Computed values

[the study of adsorption in HSE06 (starting from r2SCAN's structures)] BaAg₃Te₃(213̄0) surface [P6₃/m, no. 176]: adsorption energy E_ads of CO calculated with the HSE06 hybrid functional = -0.34 eV
[the study of adsorption in HSE06 (starting from r2SCAN+rVV10's structures)] InNbO4 [P2/c], (11-1) surface, slab: large: adsorption energy E_ads of CO calculated with the HSE06 hybrid functional = -0.41 eV
[the study of adsorption in HSE06 (starting from r2SCAN+rVV10's structures)] ZrGeTe₃(0 0 1) surface [C2/m, no. 12], slab: large: adsorption energy E_ads of CO calculated with the HSE06 hybrid functional = 0.01 eV
[the study of adsorption in HSE06 (starting from r2SCAN's structures)] K₄UO₅(0 0 1) surface [I4/m, no. 87], slab: large: adsorption energy E_ads of CO calculated with the HSE06 hybrid functional = -0.88 eV
[the study of adsorption in HSE06 (starting from r2SCAN's structures)] PbTi3O7 [P21/m], (100) surface: adsorption energy E_ads of CO calculated with the HSE06 hybrid functional = -0.22 eV
[the study of adsorption in HSE06 (starting from r2SCAN's structures)] CrB-type MoB(0 1 0) surface: adsorption energy E_ads of CO calculated with the HSE06 hybrid functional = -1.68 eV
[the study of adsorption in HSE06 (starting from r2SCAN+rVV10's structures)] InSiS₃(0001) surface [P3̄1m, no. 162]: adsorption energy E_ads of CO calculated with the HSE06 hybrid functional = 0.00 eV
[the study of adsorption in HSE06 (starting from r2SCAN's structures)] Gd₃AlO(1 1 1) surface [Pm3̄m, no. 221], slab: large: adsorption energy E_ads of CO calculated with the HSE06 hybrid functional = -2.54 eV
[the study of adsorption in HSE06 (starting from r2SCAN's structures)] Sc₂Pt₅Ga(0 4 1) surface [Pbam, no. 55]: adsorption energy E_ads of CO calculated with the HSE06 hybrid functional = -1.45 eV
[the study of adsorption in HSE06 (starting from r2SCAN's structures)] ZrCu₂Zn(1 1 0) surface [Fm3̄m, no. 225]: adsorption energy E_ads of CO calculated with the HSE06 hybrid functional = -2.449 eV
[the study of adsorption in HSE06 (starting from r2SCAN+rVV10's structures)] ordered InTe₀.₅Se₀.₅(0001) surface [P6̄m2, no. 187], slab: large: adsorption energy E_ads of CO calculated with the HSE06 hybrid functional = 0.28 eV
[the study of adsorption in HSE06 (starting from r2SCAN+rVV10's structures)] CsSb(0 1 1) surface [P2₁2₁2₁, no. 19]: adsorption energy E_ads of CO calculated with the HSE06 hybrid functional = -0.14 eV
[the study of adsorption in HSE06 (starting from r2SCAN's structures)] Sr₂TiPt₇As₃(0 0 1) surface [I4̄m2, no. 119]: adsorption energy E_ads of CO calculated with the HSE06 hybrid functional = -1.668 eV
[the study of adsorption in HSE06 (starting from r2SCAN's structures)] pyroxene SrCoGe₂O₆(0 1 0) surface: adsorption energy E_ads of CO calculated with the HSE06 hybrid functional = 0.09 eV, adsorption energy E_ads of H₂O calculated with the HSE06 hybrid functional = -0.62 eV, E_ads(CO) − E_ads(H₂O) (HSE06) = 0.71 eV
[the study of adsorption in HSE06 (starting from r2SCAN+rVV10's structures)] Ag₂HgSnTe₄(0 0 1) surface [I4̄2m, no. 121]: adsorption energy E_ads of CO calculated with the HSE06 hybrid functional = -0.02 eV
[the study of adsorption in HSE06 (starting from r2SCAN's structures)] ordered Ga₀.₅Al₀.₅P(1 1 2) surface [P4̄m2, no. 115]: adsorption energy E_ads of CO calculated with the HSE06 hybrid functional = -0.51 eV
[the study of adsorption in HSE06 (starting from r2SCAN's structures)] ordered Ga₀.₅Al₀.₅Sb(112̄0) surface [R3m, no. 160]: adsorption energy E_ads of CO calculated with the HSE06 hybrid functional = -0.53 eV
[the study of adsorption in HSE06 (starting from r2SCAN+U's structures)] wurtzite ZnO(101̄0) surface: adsorption energy E_ads of CO calculated with the HSE06 hybrid functional = -0.32 eV
[the study of adsorption in HSE06 (starting from r2SCAN's structures)] MgPa₂O₆(1 0 1) surface [Immm, no. 71]: adsorption energy E_ads of CO calculated with the HSE06 hybrid functional = -0.26 eV
[the study of adsorption in HSE06 (starting from r2SCAN's structures)] NaAgO [I4/mmm], (110) surface: adsorption energy E_ads of CO calculated with the HSE06 hybrid functional = -0.98 eV
[the study of adsorption in HSE06 (starting from r2SCAN+rVV10's structures)] MgBeTe₂(1 0 2) surface [I4̄2d, no. 122]: adsorption energy E_ads of CO calculated with the HSE06 hybrid functional = -0.64 eV
[the study of adsorption in HSE06 (starting from r2SCAN's structures)] Ti₃Ta₂C₄(0 0 1) surface [C2/m, no. 12]: adsorption energy E_ads of CO calculated with the HSE06 hybrid functional = -1.817 eV
[the study of adsorption in HSE06 (starting from r2SCAN's structures)] Ga₂Hf₅N₃(011̄2) surface [R3̄m, no. 166]: adsorption energy E_ads of CO calculated with the HSE06 hybrid functional = -1.307 eV
[the study of adsorption in HSE06 (starting from r2SCAN's structures)] TiWB(1 1 1) surface [Cmcm, no. 63]: adsorption energy E_ads of CO calculated with the HSE06 hybrid functional = -2.707 eV
[the study of adsorption in HSE06 (starting from r2SCAN's structures)] LiCuAl₂Te₄(1 0 0) surface [I4̄, no. 82]: adsorption energy E_ads of CO calculated with the HSE06 hybrid functional = -0.48 eV
[the study of adsorption in HSE06 (starting from r2SCAN+rVV10's structures)] GeSi₂Se₆(2 0 1̄) surface [C2/c, no. 15]: adsorption energy E_ads of CO calculated with the HSE06 hybrid functional = -0.19 eV
[the study of adsorption in HSE06 (starting from r2SCAN+rVV10's structures)] chalcopyrite CdSnP₂(0 0 1) surface [I4̄2d, no. 122]: adsorption energy E_ads of CO calculated with the HSE06 hybrid functional = -0.14 eV
[the study of adsorption in HSE06 (starting from r2SCAN+rVV10's structures)] SbPS4 [P-1], (001) surface: adsorption energy E_ads of CO calculated with the HSE06 hybrid functional = -0.02 eV
[the study of adsorption in HSE06 (starting from r2SCAN's structures)] Hf₃Nb₂Ga₃(101̄0) surface [P6₃/mcm, no. 193]: adsorption energy E_ads of CO calculated with the HSE06 hybrid functional = -3.02 eV
[the study of adsorption in HSE06 (starting from r2SCAN's structures)] La₃ZnAlS₇(101̄0) surface [P6₃, no. 173]: adsorption energy E_ads of CO calculated with the HSE06 hybrid functional = -0.33 eV
[the study of adsorption in HSE06 (starting from r2SCAN+rVV10's structures)] YBiTe₃(112̄0) surface [R3m, no. 160]: adsorption energy E_ads of CO calculated with the HSE06 hybrid functional = -0.54 eV
[the study of adsorption in HSE06 (starting from r2SCAN+rVV10's structures)] Hg3BeTe4 [P-43m], (100) surface: adsorption energy E_ads of CO calculated with the HSE06 hybrid functional = -0.02 eV